[DD-RSH-CAM] 2H-WS2 (space group P63/mmc), interstitial Mg: d_min(Mg–S), q = +2 = 2.48 Å
[r2SCAN+rVV10] CdI2-type HfS₂, Mg interstitial defect: d_min(Mg–S), q = +2 = 2.56 Å